Mg2ZnC3N6 [C2/m], at 16 GPa / HSE06 / calculated minimum direct band gap: 4.924 eV
Ge2STe3 [Cm] / r²SCAN+D3(BJ) / calculated minimum direct band gap: 0.314 eV
RbK2Ag3Sb2 [R-3m] / HSE06 / calculated minimum direct band gap: 1.749 eV
BaSrCdAs2 [Cmc21], (001) plane strained biaxially by -3% / HSEsol / calculated minimum direct band gap: 1.153 eV / E_strain: 16.30 meV/atom / average in-plane stress (σxx + σyy)/2 (tensile > 0): -3.020 GPa
beta-Ga2O3 [C2/m] / GLLB-SC / calculated minimum direct band gap: 4.643 eV [experiment: smallest direct gap = 4.9 eV (β, ARPES)]
RbNaTeBr4Cl2 [C2] / HLE16 / calculated minimum direct band gap: 2.989 eV
Ga2TaSbO8 [Cmmm] / LC-ωPBE / calculated minimum direct band gap: 9.234 eV
Na6OPo2 [P-3m1] / DD-r²SCANH / calculated minimum direct band gap: 2.353 eV
Mg3BN3 [P4/mmm], input space group Pmmm, No. 47 / HSE06 / calculated minimum direct band gap: 1.431 eV
AlBP2 [R3m], under +1.2% shear between [1-100] and [0001] / HSE06 / calculated minimum direct band gap: 2.395 eV
Cu2Al2Te3S [C2] / AM05 / calculated minimum direct band gap: 1.067 eV
NaCdP [P4/nmm] / HSE06 / calculated minimum direct band gap: 0.952 eV